{"formula": "Cd6Cs6Te11", "sg": "P1, triclinic", "case": "without spin polarization", "xc": "r2SCAN+rVV10", "crystallographic density D_x [g/cm^3]": 5.13, "atomisation energy per atom [eV/atom]": 2.61}
{"formula": "TiHf5Ba6O18", "sg": "Cmmm, orthorhombic", "xc": "r²SCAN", "crystallographic density D_x [g/cm^3]": 7.96, "E_hull (compound itself excluded from the hull) [meV per atom]": 6, "atomisation energy per atom [eV/atom]": 6.94}
{"formula": "VNa2O2F", "sg": "C2/m, monoclinic", "xc": "r2SCAN+U", "crystallographic density D_x [g/cm^3]": 3.78, "E_hull (compound itself excluded from the hull) [meV per atom]": 14}
{"formula": "FeSbO4 (iron(III) antimonate)", "sg": "Pbcn, orthorhombic", "xc": "r2SCAN+U", "crystallographic density D_x [g/cm^3]": 6.02, "E_hull (compound itself excluded from the hull) [meV per atom]": 73, "expt.": "FeSbO4 (rutile, P42/mnm): density = 6 g/cm³ (powder)"}
{"formula": "In2GaAl2O6N", "sg": "P63mc", "xc": "r²SCAN", "crystallographic density D_x [g/cm^3]": 5.83, "E_hull (compound itself excluded from the hull) [meV per atom]": 52, "atomisation energy per atom [eV/atom]": 5.26}
{"formula": "Co2LuSi2", "sg": "I4/mmm, tetragonal", "xc": "r²SCAN", "crystallographic density D_x [g/cm^3]": 8.34, "E_hull (compound itself excluded from the hull) [meV per atom]": -86, "atomisation energy per atom [eV/atom]": 5.37, "DOS at the Fermi level [per eV per atom]": 0.39}
{"formula": "W7N", "sg": "Amm2, orthorhombic", "xc": "r²SCAN", "crystallographic density D_x [g/cm^3]": 18.61, "atomisation energy per atom [eV/atom]": 7.61, "DOS at the Fermi level [per eV per atom]": 0.463}
{"formula": "cinnabar HgTe", "sg": "P3121", "xc": "r2SCAN+rVV10", "crystallographic density D_x [g/cm^3]": 8.79, "atomisation energy per atom [eV/atom]": 1.75, "expt.": "HgTe (F-43m): density = 8.079 g/cm³ (single crystal, 290 K), cohesive energy = 1.6 eV per atom (298 K)"}
{"formula": "Al2BeSe4", "sg": "I-42m, tetragonal", "xc": "r2SCAN+rVV10", "crystallographic density D_x [g/cm^3]": 4.05, "E_hull (compound itself excluded from the hull) [meV per atom]": -9, "atomisation energy per atom [eV/atom]": 4.16}
{"formula": "Al4Ga", "sg": "I4/m, tetragonal", "xc": "r²SCAN", "crystallographic density D_x [g/cm^3]": 3.67, "E_hull (compound itself excluded from the hull) [meV per atom]": 46, "atomisation energy per atom [eV/atom]": 3.40, "DOS at the Fermi level [per eV per atom]": 0.36}
{"formula": "GeVO4", "sg": "I41md", "xc": "r2SCAN+U", "crystallographic density D_x [g/cm^3]": 5.43, "E_hull (compound itself excluded from the hull) [meV per atom]": -1}
{"formula": "SrV2O6 (strontium metavanadate)", "sg": "Pnma, orthorhombic", "xc": "r²SCAN", "crystallographic density D_x [g/cm^3]": 4.22, "E_hull (compound itself excluded from the hull) [meV per atom]": -3, "atomisation energy per atom [eV/atom]": 5.95}
{"formula": "AlZn4Cu5", "sg": "R-3m, rhombohedral", "xc": "r²SCAN", "crystallographic density D_x [g/cm^3]": 8.04, "E_hull (compound itself excluded from the hull) [meV per atom]": 17, "atomisation energy per atom [eV/atom]": 3.04, "DOS at the Fermi level [per eV per atom]": 0.22}
{"formula": "Cr7Cs6Te10", "sg": "Amm2, orthorhombic", "xc": "r²SCAN", "crystallographic density D_x [g/cm^3]": 4.62, "E_hull (compound itself excluded from the hull) [meV per atom]": 11, "atomisation energy per atom [eV/atom]": 2.98}
{"formula": "SnZrO4", "sg": "I41md, tetragonal", "xc": "r²SCAN", "crystallographic density D_x [g/cm^3]": 6.06, "E_hull (compound itself excluded from the hull) [meV per atom]": 66, "atomisation energy per atom [eV/atom]": 6.12}
{"formula": "NiTiP", "sg": "Pnma, orthorhombic", "xc": "r²SCAN", "crystallographic density D_x [g/cm^3]": 6.19, "E_hull (compound itself excluded from the hull) [meV per atom]": -111, "atomisation energy per atom [eV/atom]": 5.37, "DOS at the Fermi level [per eV per atom]": 0.62}
{"formula": "GaHfIr2", "sg": "Fm-3m, cubic", "xc": "GGA-PBEsol", "crystallographic density D_x [g/cm^3]": 16.91, "E_hull (compound itself excluded from the hull) [meV per atom]": 123, "DOS at the Fermi level [per eV per atom]": 1.24}
{"formula": "Mg9Ag6Sb8", "sg": "F-43m", "xc": "r²SCAN", "crystallographic density D_x [g/cm^3]": 5.18, "E_hull (compound itself excluded from the hull) [meV per atom]": 39, "atomisation energy per atom [eV/atom]": 2.60}
{"formula": "Pd2CuBe3", "sg": "P4/mmm", "xc": "r²SCAN", "crystallographic density D_x [g/cm^3]": 7.88, "E_hull (compound itself excluded from the hull) [meV per atom]": 16, "atomisation energy per atom [eV/atom]": 4.32, "DOS at the Fermi level [per eV per atom]": 0.25}
{"formula": "BaCuO2 (barium cuprate)", "sg": "Cmcm, orthorhombic", "xc": "r2SCAN+U", "crystallographic density D_x [g/cm^3]": 5.86, "E_hull (compound itself excluded from the hull) [meV per atom]": -25}
{"formula": "Rb2BrCl5", "sg": "P21/m, monoclinic", "xc": "r2SCAN+rVV10", "crystallographic density D_x [g/cm^3]": 3.00, "E_hull (compound itself excluded from the hull) [meV per atom]": -7, "atomisation energy per atom [eV/atom]": 2.51}
{"formula": "Al4AuCu", "sg": "P4/mmm, tetragonal", "xc": "r²SCAN", "crystallographic density D_x [g/cm^3]": 6.02, "E_hull (compound itself excluded from the hull) [meV per atom]": 5, "atomisation energy per atom [eV/atom]": 3.96, "DOS at the Fermi level [per eV per atom]": 0.28}
{"formula": "Ni4MnO5", "sg": "R-3m", "xc": "r2SCAN+U", "crystallographic density D_x [g/cm^3]": 6.48}
{"formula": "IrTe2 (iridium ditelluride)", "sg": "C2/m, monoclinic", "xc": "vdW-DF-cx", "crystallographic density D_x [g/cm^3]": 10.40, "E_hull (compound itself excluded from the hull) [meV per atom]": -39, "DOS at the Fermi level [per eV per atom]": 0.17, "expt.": "IrTe2 (P-3m1): density = 10.3 g/cm³ (X-ray density)"}
{"formula": "SnNH3ICl", "sg": "P-1, triclinic", "xc": "rev-vdW-DF2", "crystallographic density D_x [g/cm^3]": 3.70, "E_hull (compound itself excluded from the hull) [meV per atom]": 10}
{"formula": "AgCa2N", "sg": "P21/m, monoclinic", "xc": "r²SCAN", "crystallographic density D_x [g/cm^3]": 4.16, "atomisation energy per atom [eV/atom]": 3.67, "DOS at the Fermi level [per eV per atom]": 0.123}
{"formula": "GaNi3Te2", "sg": "P63/mmc, hexagonal", "xc": "r2SCAN+rVV10", "crystallographic density D_x [g/cm^3]": 7.68, "E_hull (compound itself excluded from the hull) [meV per atom]": -10, "atomisation energy per atom [eV/atom]": 4.11, "DOS at the Fermi level [per eV per atom]": 0.61}
{"formula": "RhNbGe", "sg": "P-62m, hexagonal", "xc": "r2SCAN+rVV10", "crystallographic density D_x [g/cm^3]": 9.70, "E_hull (compound itself excluded from the hull) [meV per atom]": 81, "atomisation energy per atom [eV/atom]": 6.16, "DOS at the Fermi level [per eV per atom]": 0.52}
{"formula": "Li7NbO6", "sg": "R3", "xc": "r²SCAN", "crystallographic density D_x [g/cm^3]": 3.08, "E_hull (compound itself excluded from the hull) [meV per atom]": 39, "atomisation energy per atom [eV/atom]": 4.79}
{"formula": "Hf2SrO2N2", "sg": "R-3m, rhombohedral", "xc": "rev-vdW-DF2", "crystallographic density D_x [g/cm^3]": 7.90}
{"formula": "Ca2Ge3Cl2F12", "sg": "P1, triclinic", "xc": "r2SCAN+rVV10", "crystallographic density D_x [g/cm^3]": 3.21, "E_hull (compound itself excluded from the hull) [meV per atom]": 45, "atomisation energy per atom [eV/atom]": 4.49}
{"formula": "V4Ti2C5", "sg": "R-3m, rhombohedral", "xc": "r²SCAN", "crystallographic density D_x [g/cm^3]": 5.50, "E_hull (compound itself excluded from the hull) [meV per atom]": 66, "atomisation energy per atom [eV/atom]": 6.71, "DOS at the Fermi level [per eV per atom]": 0.40}